compound, system, method, remark, log10 of the rate in s⁻¹ per unoccupied site for gas-phase reactant at 1 Torr crossing the barrier at 400 °C, log10 of the rate in s⁻¹ per unoccupied site for gas-phase reactant at 1 Torr crossing the barrier at 600 °C, log10 of the rate in s⁻¹ per unoccupied site for gas-phase reactant at 1 Torr crossing the barrier at 800 °C, log10 of the rate in s⁻¹ per unoccupied site for gas-phase reactant at 1 Torr crossing the barrier at 1000 °C
bare Si(111)-(2×2) surface with adatoms, "reaction Si2H6(g) → Si2H5* + H* (dissociative adsorption; Si2H5 goes to the Si rest atom and H to the Si adatom) at an adatom and the nearest rest atom (bare Si and bare Si), periodic surface cell, 1.54 nm²", transition-state theory on RPBE//r2SCAN+rVV10, r2SCAN+rVV10 missed its lab check on barriers; a lower path may exist, -5.0, -3.3, -2.2, -1.4